Calculated properties

| crystal | space group | case | functional | remark | result |
|---|---|---|---|---|---|
| amorphous InGaZnO$_{4}$ with a low mass density of 4.75 g cm⁻³ | - | O atom (neighbours Ga at 1.82 Å (which has 4 O), Zn at 1.92 Å (4 O), In at 2.05 Å (5 O)), defect-free, quenched sample 3, 1 eV broadening, energy scale calibrated to ZnO's measured peak | r2SCAN with half a core hole | such values missed their lab check; a learned potential made the glass | oxygen K-edge photoabsorption onset (defined by σ reaching 0.25 Mb) 532.05 eV; E$_{centroid}$ (O K-edge XAS, 528–548 eV) 539.24 eV; energy of the 1st of 3 peaks in the oxygen K-edge X-ray absorption spectrum 536.8 eV; photon energy of O K-edge absorption peak 2 of 3 543.2 eV; energy position of peak 3 of 3 in the O K-edge absorption spectrum 545.0 eV |
| hydroxylated m-ZrO$_{2}$(-111) with 4.5 × 10¹⁴ bridging OH/cm² | - | bis(ethylcyclopentadienyl)ruthenium adsorbed on a full inhibitor layer of butylphosphonic acid (bound by BuPO3H2 + OH* → PC4H10O3* + H2O; 4.5 per nm²), 1.33 nm² cell | optB88-vdW//r2SCAN+rVV10 | not checked against measurements; the reference layer relaxed to a lower form | molecular adsorption energy (negative if bound) -1.09 eV |
| gaseous Zr(MeCp)2(OMe) | - | name: methoxobis(methylcyclopentadienyl)zirconium | PBE0-D3(BJ)//ωB97X-D3(BJ) | not checked against measurements | IP_vert 5.47 eV; adiabatic IE 5.41 eV |
| amorphous Al$_{2}$O$_{3}$ with 7.2 OH per 100 Å² of surface | - | reaction ZnEt2 → ZnEt* + Et* (ZnEt2 = diethylzinc), 1.11 nm² cell, gas at 10 Pa | transition-state theory on HSE06-D3(BJ)//r2SCAN+rVV10 | r2SCAN+rVV10 missed its lab check on sticking probabilities; a higher saddle may lie on the way; a lower path may exist; one patch of a glass that a learned potential made; other bonds change too; the slab has a lower form; with estimated vibrations | log k (base 10, k in s⁻¹) for the surface reaction from the adsorbed state at 250 °C 0.8 |
| isolated system of one neutral silicon atom and one neutral hafnium atom | - | lowest electronic state found, head-on collision, by centre-of-mass energy | scalar-relativistic MP2 | not checked against measurements; lacks spin-orbit coupling, which matters here | minimum interatomic separation R$_{min}$ in a collision at 30 eV 1.303 Å; minimum interatomic separation R$_{min}$ in a collision at 100 eV 1.036 Å |
| α-cristobalite SiO2(101) with 4.9 single silanols per nm² | - | Hf atom (in C12H15HfO; bonded to O and 10 C, and to O of the surface) of the adsorbed product of the step O-Hf(MeCp)2(OMe)* + H2O + H2O → O-Hf(MeCp)2(OH)* + MeOH + H2O (earlier: Hf(MeCp)2Me(OMe) binds at O-H and loses Me as CH4), coverage 0.61 per nm² | HSE06 ΔSCF on r2SCAN+rVV10 geometries | not checked against measurements; the product may have lower forms; less sure for a transition metal in a compound | core-level Hf 4f7/2 binding-energy shift (relative to Hf bonded to O and 11 C in gaseous Hf(MeCp)2Me(OMe)) 1.15 eV |
| 2H-WSe2 | P63/mmc | Co on W's site | r2SCAN+rVV10 | - | distance between Co and its nearest neighbor Se in the 0 charge state 2.37 Å; off-centre displacement of the Co atom at charge 0 0.24 Å |
| a Ge vacancy near the interface of pseudomorphic Si0.5Ge0.5 on Si(001) | - | 0.7 Å into the Si0.5Ge0.5 from interface 1, at a site bonded to 1 Ge + 3 Si | HSE06 | one site in one model; a nearby site is lower; a lower state of another sort isn't counted; includes a wider rearrangement of the stack; this method missed its lab check | (-1/-2) charge transition level above the Si VBM 1.00 eV; trap depth below the Si conduction band, -1/-2 transition 0.13 eV |
| AlN(10-10) with all outermost Al and N atoms singly capped by F and H respectively | - | etch step *AlF + HCl(g) → *AlF-Cl + H (on 1 N) (HCl splitting its H-Cl bond), 0.93 nm² cell | r2SCAN+rVV10 | - | slab HOMO energy vs. vacuum before the reaction step -8.55 eV; slab conduction band minimum (CBM) including surface states, relative to vacuum, before reaction -3.28 eV; Δμ$_{z}$ per cell (TS − initial surface, z pointing out of the surface) 0.19 e Å |
| the gas-phase dissociative electron attachment e⁻ + TiO(OH)2 → TiO(OH)⁻ + OH | - | - | B2GP-PLYP-D3(BJ)//ωB97X-D3(BJ) | not checked against measurements; a ground state's spin is unsure | thermochemical threshold at 0 K 4.34 eV |
| isolated Co atom on a suspended pristine GaSe monolayer | - | - | rev-vdW-DF2 on r2SCAN+rVV10 geometries | not checked against measurements | activation energy for penetration of the sheet from its lowest-energy site 1.51 eV |
| SiH3(NMe2) adsorbed on diamond(100)-(2×1), with one H on each dimer atom | - | coverage 0.99 per nm², intact | rev-vdW-DF2//r2SCAN+rVV10 | not checked against measurements | electronic adsorption energy ΔE$_{ads}$, exothermic negative -0.36 eV |
| LuMo6S8 | R-3 | r2SCAN structure | r2SCAN with spin–orbit coupling + Boltzmann transport with a constant mean free path | not checked against measurements | transverse ordinary magnetoresistance Δρ/ρ$_{0}$ (three-axis mean, B × mean free path = 100 T·nm) 0.99 %; transverse ordinary magnetoresistance Δρ/ρ$_{0}$ (three-axis mean, B × mean free path = 1000 T·nm) 27 %; three-axis-averaged longitudinal orbital magnetoresistance at Bλ = 100 T·nm 0.39 %; three-axis-averaged longitudinal orbital magnetoresistance at Bλ = 1000 T·nm 15 % |
| m-hafnium dioxide | - | titanium-for-hafnium substitution, in its lowest form at each charge | r2SCAN | not checked against measurements | charge-state transition level (0/-) referenced to the VBM 3.31 eV; linear pressure coefficient of ε(0/-1) − E$_{VBM}$ 25 meV/GPa; ∂(E$_{CBM}$ − ε(0/-1))/∂P -20 meV/GPa |
| Ga-Zn-O in the amorphous phase (Ga:Zn at. ratio 1:5) | - | O atom (neighbours Zn at 1.96 Å (which has 4 O), Zn at 1.97 Å (4 O), Zn at 1.99 Å (3 O), Zn at 2.02 Å (5 O); 2.98 Å from the defect) at interstitial H (charge -1; as H on metal; nearest metals Zn at 1.7 Å, Zn at 1.8 Å, Zn at 2.6 Å, Zn at 3.3 Å and Zn at 3.3 Å) | LAK on r2SCAN geometries | such values missed their lab check; a learned potential made the glass; usually not the lowest form at this charge | ¹⁷O quadrupolar coupling constant C_Q 2.59 MHz; quadrupolar asymmetry parameter η$_{Q}$ 0.52 |
| tetragonal rutile tin(IV) oxide | - | nickel-for-tin substitution, charge 0, atom: Sn with 6 O at 2.05 to 2.07 Å, 4.8 Å from the defect | r2SCAN | - | Sn Bader charge q (ground state) 2.58 e; Bader charge difference Δq of Sn (defective minus pristine crystal) 0.00 e |
| amorphous InGaZnO_x (In/Ga/Zn molar ratio 5/1/3) | - | O atom (bonded to 2 In and 1 Ga; 3.28 Å from the defect) at an O vacancy (charge 0; the missing O was bonded to 3 In and 1 Zn; nearest metals In at 1.7 Å, In at 1.9 Å, Zn at 2.2 Å, In at 2.7 Å and In at 3.5 Å) | HSE06 on r2SCAN geometries | such values missed their lab check; a learned potential made the glass | ¹⁷O quadrupolar coupling constant C_Q 5.37 MHz |
| Br-covered Ge(100) at 7.8 Br atoms/nm², starting from the clean p(2×2) buckled-dimer surface | - | 1.28 nm² cell | r2SCAN+rVV10 | a rebuilt layer, which a real surface needn't reach | broken backbonds per supercell 3 |
| an isolated pair of neutral Ru and La atoms | - | lowest electronic state found, relative to the separate atoms | scalar-relativistic PBE0 | not checked against measurements | energy relative to the separated atoms at R = 1.4 Å 29.55 eV; energy relative to the separated atoms at R = 1.5 Å 14.84 eV; energy relative to the separated atoms at R = 1.6 Å 5.757 eV; energy relative to the separated atoms at R = 1.8 Å -2.820 eV; energy relative to the separated atoms at R = 2 Å -5.013 eV |
| gas-phase dissociative ionization e⁻ + InH2(NMe2) → InH2 + NMe2⁺ + 2 e⁻ | - | - | r2SCAN-D4//ωB97X-D3(BJ) | not checked against measurements; a ground state's spin is unsure; the ion is taken intact, though it has a lower isomer | thermochemical threshold at 0 K 11.08 eV |
| surface step MoOF$_{4}$* + Si* → MoOF$_{3}$* + SiF* on the (110) face of molybdenum | - | - | harmonic transition-state theory on optB88-vdW//rev-vdW-DF2 | the same calculation in rev-vdW-DF2 missed its lab check on barriers; the saddle is mainly another motion than the bond's breaking | 200 °C forward rate constant per site at unit coverages, log10(k/s⁻¹) 8.0; 300 °C forward rate constant per site at unit coverages, log10(k/s⁻¹) 8.9; 400 °C forward rate constant per site at unit coverages, log10(k/s⁻¹) 9.5; log10 k$_{b}$ (s⁻¹ per site, unit coverages) at 300 °C 1.3 |
| gas-phase dissociative ionization e⁻ + Ti(SiH3)(OMe)3 → Ti(OMe)3 + SiH3⁺ + 2 e⁻ | - | - | ωB97M-V//ωB97X-D3(BJ) | not checked against measurements | thermochemical threshold at 0 K 9.94 eV |
| MgO (magnesium monoxide) | - | boron hopping between interstitial positions, path: the lowest for long-range travel, charge -1 | r2SCAN | not checked against measurements | diffusion energy barrier 3.06 eV; pressure derivative of the migration barrier, dE_m/dP 2.4 Å³ |
| rutile MgF2 | P42/mnm | B on F's site | HSE06 | this charge state isn't settled | distance between B and its nearest neighbor F in the +4 charge state 1.37 Å; off-centre displacement of the B atom at charge +4 1.76 Å; distance between B and its nearest neighbor F in the +2 charge state 1.48 Å; off-centre displacement of the B atom at charge +2 1.66 Å; distance between B and its nearest neighbor Mg in the -1 charge state 2.16 Å; off-centre displacement of the B atom at charge -1 0.55 Å |
| near-interface N DB (backed by 2 Si) in the SiO$_{2}$/Si$_{3}$N$_{4}$ stack | - | 5.1 Å into the amorphous Si3N4 from interface 1 | HISS | one site in one model; the glass itself may hold the carrier; the same calculation in HSE06 missed its lab check | (-1/-3) charge transition level above the VBM of amorphous Si$_{3}$N$_{4}$ 4.60 eV |
| first transition state (TS1) along the pathway by which HF breaks the Si–O bond of Si(OH)$_{2}$F-OSi(OH)$_{3}$ (a cluster representing SiO$_{2}$) in water | - | 3 further explicit waters, etchant at 1 mol/L, associative path; at this point: Si-F forms | ωB97M-V/SMD//B3LYP-D4 | - | Wiberg bond order (WBO) of the silicon–oxygen bond to the leaving group 0.70; IAO net charge q(Si) of the central atom 1.98 e; IAO atomic charge on the departing O atom -1.02 e; WBI of the forming Si–F bond 0.19 |
| Cu(hfac)2 adsorbed on Al-terminated θ-CuAl2(001) | - | hfac: hexafluoroacetylacetonate | RPBE//rev-vdW-DF2 | the same calculation in rev-vdW-DF2 missed its lab check | adsorbate binding energy (negative = attractive) -3.28 eV; formation energy (reference states: Cu(s), H$_{2}$O(g), CH$_{4}$(g), HF(g), H$_{2}$(g)) 20.37 eV |
| gas-phase EI fragmentation pathway C$_{5}$F$_{10}$O + e⁻ → [(CF$_{3}$)$_{2}$CFCO]⁺ + CF$_{3}$ + 2e⁻ | - | parent molecule: perfluoro(3-methyl-2-butanone) | r2SCAN-D4//ωB97X-D3(BJ) | - | thermochemical threshold at 0 K 11.73 eV |
| SrF$_{2}$ (111) surface | - | ligand transfer F* + Al(CH3)3 → CH3* + AlF(CH3)2, which hands CH3 to a top Sr atom (originally bonded to 7 F), 1.29 nm² cell | ωB97M-V//r2SCAN+rVV10 | not checked against measurements; the ligand ends on another atom | E$_{rxn}$, isolated reactants to isolated products 1.02 eV |
| gas-phase dissociation AcOnBu → CH3C(O)OCH2 + nPr | - | parent molecule: butyl acetate | ωB97M-V//ωB97X-D3(BJ) | not checked against measurements; a structure keeps a stray imaginary mode | energy required to break the bond at T = 0 K 3.74 eV |
| pristine (0001) facet of hexagonal-phase La$_{2}$O$_{3}$ | - | Cl atom (bonded to 3 La of the surface) of the adsorbed product of the step HfCl4 → HfCl3* + Cl*, coverage 0.83 per nm² | r2SCAN+rVV10 | the product may have lower forms | minimum Cl–La bond distance to the substrate 2.88 Å; longest Cl–La bond length to the surface 3.10 Å; z − z(top heavy atom of the adsorbate-free surface) 1.5 Å |
| TiCpCl adsorbed on Al-terminated γ-TiAl(110) | - | - | rev-vdW-DF2 | this method missed its lab check | ΔE$_{form}$ (ref. Ti(s), CH$_{4}$(g), HCl(g), H$_{2}$(g)) 2.22 eV |